Computed values

[DD-RSH-CAM] BiSbTe3 [P2/m], Sn on Sb's site, an ordered alloy: distance from the Sn atom to its nearest neighbour, Te (charge -1) = 3.06 Å, displacement of the Sn atom from the lattice site (charge -1) = 0.04 Å
[HSE06 on r2SCAN geometries] amorphous oxide of Ga and Zn in the atomic ratio 5:1, Ga atom (bonded to 4 O; 2.47 Å from the defect) at an O vacancy holding two H (charge +2; as one H on metal and a hydroxyl; the missing O was bonded to 3 Ga; nearest metals Ga at 1.8 Å, Ga at 1.8 Å, Ga at 2.5 Å, Ga at 3.3 Å and Ga at 3.4 Å) (remark: such values missed their lab check; a learned potential made the glass): quadrupole coupling C_Q of ⁷¹Ga = -21.4 MHz
[BEEF-vdW on rev-vdW-DF2 geometries] bare Rh(111) substrate, ordered monolayer of the sulfonic acid C8H18O3S (R-SO3H → RSO3* + ½ H2, R = octyl) (remark: not checked against measurements; a small difference, which magnifies errors): reaction energy per added molecule (on going from 3.22 to 4.02 per nm², negative if favourable) = -1.1 eV, reaction energy per added molecule (on going from 4.02 to 4.60 per nm², negative if favourable) = -0.9 eV
[r2SCAN+rVV10] amorphous HfO2 with an unpassivated surface, ligand transfer O* + Htfac → O-H* + tfac* (tfac = trifluoroacetylacetonate), which hands tfac to a top Hf atom (originally bonded to 5 O), 1.19 nm² cell (remark: one patch of a glass that a learned potential made): zero-point correction to the adsorption energy before reaction = 0.01 eV, zero-point correction to the reaction energy (from the separated reactants to the product) = -0.01 eV